DFT results

| Compound | Symmetry | Case | Functional | ΔE_RPA (top − best non-top site) for H adsorption [eV] |
|---|---|---|---|---|
| Pt5CdAs | P4/mmm | (001) surface | the study of adsorption in the RPA (on RPBE's orbitals and structures) | 0.49 |